Calculated properties

r2SCAN+rVV10 gives a surface Si atom (bonded to 6 Ni, and to Nb of the adsorbate; 1.5 Å below the adsorbate-free surface's top heavy atom) beside reacted NbCl5 (split into Cl3Nb (on Ni and Si), Cl (on Si) and Cl (on Ni and Si)) on bare NiSi(010), in the setting Pnma, whose b is the shortest axis (coverage 0.89 per nm²) (remark: the thin slab distorts; the surface is metastable, as it has a lower form; other products may be lower) a minimum Si–Ni bond length of 2.28 Å, a longest Si-Ni bond distance of 2.62 Å and a Si(surface)-Nb(adsorbate) bond distance of 2.49 Å.